Task: estimate the DFT (r2SCAN) result for a neutral Fe vacancy (next to 6 Fe and 2 Rh) in Fe7Rh in Im-3m (32-atom cell, Rh-rich).
Answer: formation energy E_f 1.9 eV

Task: estimate the MACE-MPA-0 (machine-learned potential) result for the neutral N vacancy (V_N) in rock-salt zirconium nitride in Fm-3m, No. 225 (32-atom cell, N-rich).
Answer: formation energy E_f 3.0 eV

Task: estimate the hybrid DFT (HSE06) result for the neutral Pd vacancy (V_Pd) (next to 4 Mg, 4 Pd and 4 Pt) in Mg2 Pd3 Pt1 in Cmmm, No. 65 (36-atom cell, from the pure elements) (remark: doubtful: it includes the strain energy of another functional's geometry).
Answer: formation energy E_f 1.7 eV

Task: estimate the DFT (r2SCAN) result for a neutral W-on-Ru antisite (W_Ru) (site 1 of 3) in Mo2 Ru5 W1 in Fmm2, No. 42 (32-atom cell, from the pure elements).
Answer: formation energy E_f 1.0 eV

Task: estimate the r²SCAN+D3(BJ)-ATM result for the neutral F self-interstitial (F_i) in F6 Fr1 Ru1 in R-3m, No. 166 (24-atom cell, from the pure elements).
Answer: formation energy E_f 0.9 eV

Q: What does DFT-PBEsol give for a neutral Mg vacancy (next to 8 Ca and 6 Mg) in Ca3Mg2Al in P2/m (48-atom cell, from the pure elements)?
A: The formation energy E_f is 0.8 eV.

Task: estimate the hybrid DFT (HSE06) result for the neutral Ni vacancy (V_Ni) (next to 8 Al, 2 Ni and 2 Pt) in Al5 Ni3 Pt1 Ti1 in P1, No. 1 (30-atom cell, from the pure elements) (remark: doubtful: it includes the strain energy of another functional's geometry).
Answer: formation energy E_f 1.3 eV

Task: estimate the DFT-PBEsol result for a neutral Y-on-Pd antisite (Y_Pd) (11-fold site) in Al2 La1 Pd4 Y1 in P-6m2, No. 187 (32-atom cell, from the pure elements).
Answer: formation energy E_f 2.5 eV

Q: What does SevenNet-l3i5 (machine-learned potential) give for a neutral Zn-on-Hf antisite (Zn_Hf) in Au1 Hf1 Zn4 in P6/mmm, No. 191 (36-atom cell, from the pure elements)?
A: The formation energy E_f is 1.5 eV.

Task: estimate the rVV10 result for a neutral Hf interstitial in Hf4SSeTe6 in Pm (24-atom cell, from the pure elements).
Answer: formation energy E_f -1.4 eV

Task: estimate the r²SCAN+D3(BJ) result for the neutral Cu vacancy (V_Cu) (site 2 of 2) in Cu3 F4 H2 O2 in P21/c, No. 14 (44-atom cell, from the pure elements) (remark: not the ground state; doubtful: it includes the strain energy of another functional's geometry).
Answer: formation energy E_f 3.4 eV

Task: estimate the r²SCAN+SOC result for the neutral Hf vacancy (V_Hf) in C1 Hf2 Ru6 in Fm-3m, No. 225 (36-atom cell, from the pure elements).
Answer: formation energy E_f 6.0 eV